Simulation summary

## silver(111) on Ca4As2O(001), lattice match 2
r²SCAN+rVV10 with HSE06 band edges results
remark: this method failed a lab check: a barrier's change between two metals on one substrate
φ_Bn: 0.632 eV
φ_Bp: 1.23 eV

## Zr3GeO8(101) covered by neodymium oxysulfide (01-11)
r²SCAN+rVV10 with HSE06 band edges results
remark: 4f levels left out
valence band offset (film relative to the substrate): 1.40 eV
conduction band offset (film relative to the substrate): -0.426 eV

## sodium chloride (110) covered by rubidium auride oxide (110), lattice match 2
r²SCAN+rVV10 with HSE06 band edges results
valence band offset (film relative to the substrate): 4.27 eV
conduction band offset (film relative to the substrate): -1.45 eV

## Pt2Te3(0001) deposited on MnIr(110)
r²SCAN+rVV10 results
ideal work of separation (W_sep): 2.19 J/m2
shortest nearest-neighbour distance across the interface: 2.51 angstrom
contact potential difference: -0.178 eV